Calculated properties

Y2PTe in R3m, La substituting for Y (3-fold site), 1 in 14 by PET-MAD-S 1.6 (machine-learned potential) → substitution energy E_sub 0.1 eV
Co2Pt2Ni3 in R3m, (11-20) surface plane, slab thickness = 6.5 Å by r2SCAN meta-GGA → workfunction 4.7 eV
Ni2SnSb in Pbcm, (100) surface plane, slab thickness = 7.9 Å by DFT (PBEsol) → theoretical energy gap 0.0 eV
ZrIBr2 in Amm2, neutral Br vacancy (site 3 of 3), 32-atom cell, from the pure elements by vdW-DF2 (remark: doubtful: it includes the strain energy of another functional's geometry) → E_form 3.5 eV